First-principles data

ordered AlP0.6As0.4 in I-4m2, tetragonal by PBEsol+D3(BJ) => hole effective mass m_h* harmonically averaged over directions 0.311 mₑ
ordered Al0.25In0.75OCl in Fmm2, orthorhombic by rVV10 => hole effective mass m_h* harmonically averaged over directions 1.598 mₑ, G_Hill 23.98 GPa, modulus of elasticity (Hill average) 59.76 GPa, ω_max(Γ) of the simulation cell 659.0 1/cm, ΔE_mix vs. Pmmn InOCl and Pmmn AlOCl 28.93 meV/atom, Poisson's ratio ν_H in the Hill approximation 0.246
Cs2SN2 in R-3m, rhombohedral by WC => hole effective mass m_h* harmonically averaged over directions 1.785 mₑ
LiGaC in F-43m by PBEsol+D3(BJ) => hole effective mass m_h* harmonically averaged over directions 0.275 mₑ
ordered BaS0.25Se0.75 in R-3m, rhombohedral by LDA => hole effective mass m_h* harmonically averaged over directions 0.470 mₑ
ordered TlOCl0.5I0.25Br0.25 in Fmm2, orthorhombic by SOGGA11 (remark: doubtful) => hole effective mass m_h* harmonically averaged over directions 0.993 mₑ
Ba5SrTe2Se4 in C2/m, monoclinic by GGA-PBEsol => hole effective mass m_h* harmonically averaged over directions 0.471 mₑ, G_Hill 21.51 GPa, modulus of elasticity (Hill average) 54.22 GPa, Poisson's ratio ν_H in the Hill approximation 0.260, isotropic aggregate V_P 3.596 km s⁻¹
Mg3Ga2O6 in R3m by AK13 (remark: doubtful) => hole effective mass m_h* harmonically averaged over directions 3.320 mₑ
Sr3CaTa2O9 in P-3m1, trigonal by OFR2 => hole effective mass m_h* harmonically averaged over directions 1.381 mₑ
ordered GeS0.2Se0.4Te0.4 in Cm, monoclinic by GGA-PBEsol (remark: doubtful: the gap is so narrow that the bands may be inverted) => hole effective mass m_h* harmonically averaged over directions 0.094 mₑ
Th4N4BrF3 in I4mm by EV93 => hole effective mass m_h* harmonically averaged over directions 1.273 mₑ
TiSnPt2S7Te in Cm, monoclinic by GGA-PBEsol (remark: doubtful: the gap is so narrow that the bands may be inverted) => hole effective mass m_h* harmonically averaged over directions 0.551 mₑ
ordered Ga0.5Al0.5Sb in P21/m, monoclinic by r2SCAN-L => hole effective mass m_h* harmonically averaged over directions 0.214 mₑ
Sr3In2O5Se in P4/mmm by revTPSS (remark: doubtful) => hole effective mass m_h* harmonically averaged over directions 1.054 mₑ
BiSb3S4Se2 in Cm, monoclinic by LDA => hole effective mass m_h* harmonically averaged over directions 0.864 mₑ
SnGeSi4 in Cm, monoclinic by EV93 => hole effective mass m_h* harmonically averaged over directions 0.183 mₑ
ZnAu2GeS2Se2 in C2, monoclinic by r2SCAN+D3(BJ) => hole effective mass m_h* harmonically averaged over directions 0.317 mₑ
ZnTlAlSeS2Te in P1, triclinic by r2SCAN+rVV10 => hole effective mass m_h* harmonically averaged over directions 0.300 mₑ, ΔE_mix vs. P1 ZnTlAlSe3Te and P1 ZnTlAlS3Te -1.279 meV/atom
Au3PSSe3 in Cm by TASK (remark: doubtful: the gap is so narrow that the bands may be inverted) => hole effective mass m_h* harmonically averaged over directions 0.426 mₑ
Hf2NiS4 in Cm, monoclinic by r2SCAN+rVV10 (remark: doubtful: the gap is so narrow that the bands may be inverted) => hole effective mass m_h* harmonically averaged over directions 0.446 mₑ
Ba5Au2O8 in I4/mmm, tetragonal by AM05 => hole effective mass m_h* harmonically averaged over directions 1.695 mₑ
Be2CdZn2Se5 in R3m, rhombohedral by optB88-vdW => hole effective mass m_h* harmonically averaged over directions 0.433 mₑ
NaAlSbH in P63mc by r2SCAN+D3(BJ) => hole effective mass m_h* harmonically averaged over directions 0.285 mₑ
BaHgSe2 in Amm2 by LDA => hole effective mass m_h* harmonically averaged over directions 0.754 mₑ
PbZn3Se2Te2 in Amm2 by GGA-PBEsol => hole effective mass m_h* harmonically averaged over directions 0.529 mₑ, G_Hill 18.59 GPa, modulus of elasticity (Hill average) 49.08 GPa, Poisson's ratio ν_H in the Hill approximation 0.320, isotropic aggregate V_P 3.366 km s⁻¹
Ag3SbS2Se2 in C2, monoclinic by r2SCAN+D4 (remark: doubtful: the gap is so narrow that the bands may be inverted) => hole effective mass m_h* harmonically averaged over directions 0.186 mₑ
Fr2AsIBr4 in I4mm by r²SCAN (remark: doubtful) => hole effective mass m_h* harmonically averaged over directions 2.051 mₑ
SrCa2Te2Se in C2/m, monoclinic by GGA-PBEsol (remark: doubtful: it relaxed to a cell whose proportions differ from the given one's by over 8%) => hole effective mass m_h* harmonically averaged over directions 0.344 mₑ, G_Hill 26.40 GPa, modulus of elasticity (Hill average) 65.39 GPa, ω_max(Γ) of the simulation cell 225.8 1/cm, ΔE_mix vs. P-3m1 SrCa2Te3 and P-3m1 SrCa2Se3 18.52 meV/atom, Poisson's ratio ν_H in the Hill approximation 0.238
ordered CaBr3.5Cl0.5 in P1, triclinic by r2SCAN+D4 => hole effective mass m_h* harmonically averaged over directions 1.520 mₑ
Be3HgS4 in P-43m, cubic by r²SCAN => hole effective mass m_h* harmonically averaged over directions 0.534 mₑ, ω_max(Γ) of the simulation cell 550.8 1/cm, ΔE_mix vs. F-43m BeS and F-43m HgS 108.3 meV/atom
Be2SnSiP4 in I-4 by GGA-PBEsol => hole effective mass m_h* harmonically averaged over directions 0.258 mₑ, G_Hill 58.55 GPa, modulus of elasticity (Hill average) 143.5 GPa, single-crystal elastic constant C11 145.1 GPa, single-crystal elastic constant C12 58.25 GPa
BaSc2Te4 in Cccm, orthorhombic by LDA => hole effective mass m_h* harmonically averaged over directions 1.062 mₑ